Calculated properties

Crystal & Space group & Case & Functional & Remark & Result & experiment \\
\hline
CSi(100) slab & C2/m & 5.0 Å thick film & HSE & - & computed bandgap 0.00 eV & bulk CSi (4H): band gap 3.2 eV (approximate value) \\
α-BH4K(110) slab & F-43m & 4.7 Å thick film & r²SCAN & - & computed bandgap 6.26 eV & - \\
FeB-type SiTi & Pnma & neutral v_{Ti} defect, simulation box of 32 atoms & LDA & - & density of states N(E) averaged over approximately E_F ± 0.4 eV 0.503 states/eV per atom & - \\
HfS4Sn & C2/m & 2D form, 2-layer-thick film & PBE+D3(BJ) & - & cleaving energy 0.36 J m-2 & - \\
ε-NTa(10-10) slab & P-62m & 16.5 Å thick film & GGA-PBE & doubtful: it includes the strain energy of another functional's geometry & surface energy per unit area 2.89 J m-2 & - \\
Cl2P2TiZr & - & Ga_{Ti} defect in a sheet, on 1 of 6 sublattice sites & r²SCAN & - & unit-cell edge length a 3.617 Å; length of lattice vector b 6.296 Å; thickness d from the bottommost to the topmost atom 3.468 Å; average nearest-neighbor distance at the 6-coordinate dopant site 2.996 Å; relative change in area per atom 1.376 % & - \\
In5P3As2 & R3m & (11-20) surface, 6.3 Å film & GGA-PBEsol & - & valence band maximum below the vacuum level 5.08 eV & - \\
Al2LaO6Y & P4/mmm & - & HSE06@PBE & - & computed bandgap 4.85 eV & - \\
AlAsGaIn2Sb3 & Amm2 & - & MACE-MPA-0 (machine-learned potential) & - & V/N 31.4 A^3/atom & - \\
Ba2S3(110) slab & I41md & 4.3 Å thick film & PET-MAD-S 1.6+D3(BJ) (machine-learned potential) & - & surface energy per unit area 0.50 J m-2 & - \\
AlCo3Fe2 & P4/mmm & - & PET-OMat-S (machine-learned potential) & - & formation energy -0.23 eV/atom & - \\
ordered Sc0.5Al0.5N & - & (11-20) thin film, roughly 8 Å in thickness, a {110} face of the cubic parent, outermost aluminum substituted with indium & PW91 & - & computed minimum direct band gap 0.474 eV & - \\